First-principles data

compound & symmetry & system & functional & remark & result & observed \\
\hline
triclinic C$_{10}$H$_{10}$Br$_{2}$CdN$_{6}$O$_{2}$ & P$\bar{1}$ & on the lattice of C10H10Cl2CdN6O2 & GW (G₀W₀@r2SCAN) & - & computed E$_{g}$^dir 4.654 eV & - \\
NiGaSi2O6 & R3 & R3 order with 50% unlike pairs & DFT-PBEsol & doubtful & cell volume per atom 10 Å3/atom & - \\
cubic Ni$_{3}$CoSe$_{4}$ & P$\bar{4}$3m & -1% biaxial strain in the (110) plane & DFT (LDA) & - & elastic strain energy 0.952 meV/atom; ⟨σ$_{∥}$⟩ (tension positive) -0.907 GPa & - \\
monoclinic GaSbO$_{4}$ & C2/m & - & PET-OMat-S (machine-learned potential) & - & cell volume per atom 13 Å3/atom & - \\
triclinic HgAgAu$_{5}$Pd$_{2}$ & P$\bar{1}$ & P-1 order with 100% unlike pairs & r2SCAN-L & doubtful: it includes the strain energy of another functional's geometry & formation energy from the elements -0.1 eV/atom & - \\
CsCl-type YSb & Pm-3m & - & DFT-r2SCAN & - & length of lattice vector a 3.803 Å; density 6.361 g/cm^3; average nearest-neighbor distance ⟨d$_{NN}$⟩ 3.293 Å & YSb (Fm-3m): density 5.97 g/cm³ (298 K) \\
orthorhombic Sr$_{3}$GeO & Pnma & +1.5% biaxial strain in the (001) plane & CHGNet 0.3.0+D3(BJ) (machine-learned potential) & - & elastic strain energy 1.814 meV/atom; ⟨σ$_{∥}$⟩ (tension positive) 0.809 GPa & - \\
orthorhombic TiZnCu$_{2}$Te$_{4}$ & Aem2 & - & MACE-MPA-0 (machine-learned potential) & - & isotropic shear modulus μ (Hill approximation) 11.40 GPa; Young's modulus E in the Hill approximation 31.34 GPa; isotropic Poisson ratio (VRH) 0.374; longitudinal sound velocity v$_{l}$ (polycrystalline) 3.226 km s⁻¹; S-wave velocity of the polycrystalline material 1.445 km s⁻¹; θ$_{D}$^el 158.8 K & - \\